Simulation summary

Crystal, Space group, Theory, Result, observed
rock-salt InN, Fm-3m, DFT-r2SCAN, bulk modulus B_0 186 GPa, "bulk modulus = 163 GPa (rock-salt, high-pressure phase, zero-pressure value, energy-dispersive XRD)"
Fe1 Ir3, "I4/mmm, tetragonal", DFT-r2SCAN, net spin moment 0.89 μ_B/atom, -
Pb3 Se5 Te1 Zn3, "P3m1, trigonal", TASK, hole effective mass m_h* harmonically averaged over directions 0.397 m0, -
Lu2InGa, P4/mmm, DFT-r2SCAN, calculated band-gap energy 0.00 eV, -